formula; method; remark; result
Li2S(110) covered by Al(110), lattice match 4; r2SCAN+rVV10 with HSE06 band edges; this method failed a lab check: a barrier's change between two metals on one substrate; "electron barrier 1.16 eV; hole barrier 3.16 eV"
GaAs/In0.4375Ga0.5625As0.25P0.75 on GaAs(001); HSE06 + spin-orbit coupling; -; "electron barrier from the first layer into the second 0.0539 eV; hole barrier from the first layer into the second 0.290 eV; theoretical first layer's gap 1.30 eV; theoretical second layer's gap 1.65 eV"
ZnWO4(010) covered by Nb(110); r2SCAN+rVV10 with HSE06 band edges; this method failed a lab check: a barrier's change between two metals on one substrate; "electron barrier 0.349 eV; hole barrier 4.00 eV"
Pd(001) on CaF2(110) (fluorite structure); r2SCAN+rVV10; -; spacing 2.49 Å
film of Au(110) on K2Te(110), lattice match 2; r2SCAN+rVV10; -; "shortest distance across 2.78 Å; interface dipole 2.02 eV"
Au(111)/bismite-structured Bi2O3(−101) stack; r2SCAN+rVV10; this method failed a lab check: a work of adhesion's change between two substrates; "work of separation 0.690 J/m²; work of adhesion (at most twice the metal's surface energy) 0.695 J/m²; contact angle 116 degrees"
I41/amd TbAsO4(100) on I-42d CuGaS2(101); r2SCAN+rVV10; -; "work of separation 0.395 J/m²; shortest distance across 2.00 Å; interface dipole -0.793 eV"
RuAl(110) on LiYF4(112) (scheelite structure); r2SCAN+rVV10; -; spacing 2.05 Å
film of RbTbSe2(10-14) on TaRuSb(110); r2SCAN+rVV10; -; "work of separation 1.01 J/m²; shortest distance across 2.58 Å; interface dipole -1.18 eV"
Pd(001)/orthorhombic perovskite-structured CaSnO3(001) stack; r2SCAN+rVV10; this method failed a lab check: a work of adhesion's change between two substrates; "work of separation 1.65 J/m²; work of adhesion (at most twice the metal's surface energy) 1.65 J/m²; contact angle 102 degrees"
film of TbMg(111) on La2Pd2O5(110); r2SCAN+rVV10; -; shortest distance across 1.99 Å
C2/c Cu6Sn5(001) on Pnma PtSi(011); r2SCAN+rVV10; -; "work of separation 2.10 J/m²; shortest distance across 2.38 Å; contact potential -0.534 eV"